Calculations on the C_O–Ta_Hf pair in baddeleyite-type HfO2 (charge 0, spin 1/2, on the O site with 4 Hf at a mean 2.20 Å, about C1 symmetry, nucleus: Hf with 6 O at 2.03 to 2.29 Å and 1 C at 2.25 Å, 2.25 Å from the atom with the most spin) with hybrid DFT (HSE06) (remark: this charge is never the stable one) yield a Voronoi atomic spin population ρ of 0.023 electrons, a s-orbital spin population in the atom's PAW sphere of 0.001 electrons, a p contribution to the site's PAW-sphere spin magnetisation of 0.002 electrons and a d contribution to the site's PAW-sphere spin magnetisation of 0.014 electrons.

With DD-PBE0 on HSE06 geometries, we obtain for Al on Si's site next to a vacancy of C in 3C-SiC (space group F-43m) (3C polytype, charge 0, spin 1/2, about Cs symmetry, nucleus: Si with 3 C at 1.87 to 1.90 Å, with the most spin) a Voronoi atomic spin population ρ of 0.340 electrons.